{"formula": "Cd5SeTe4", "sg": "I-4", "case": "+4.5% uniaxial strain along [110]", "xc": "LDA", "electron effective mass m* [m₀]": 0.04}